trigonal HgInNpI6 [P312] by r2SCAN+U => electric field gradient Vzz at In -0.96 ×10²¹ V/m², EFG asymmetry parameter η at the In site 0.42, modulus of the indium nuclear quadrupole coupling e²Qq/h 17.9 MHz, In NQR frequency ν_NQR (highest line) 2.95 MHz, electric field gradient Vzz at I 34.1 ×10²¹ V/m², EFG asymmetry parameter η at the I site 0.69
TlFeIrO6 [P312] by r2SCAN+U => computed band gap 0.17 eV
Ag5CuSe4 [Immm] by r²SCAN => Ag 4d PDOS at EF (states/eV/Ag atom) 0.16, Cu 3d PDOS at EF (states/eV/Cu atom) 0.29, Se 4p PDOS at EF (states/eV/Se atom) 0.71
Ba2Zn2Ga3 [C2/m] by r²SCAN => ΔEf -0.38 eV/atom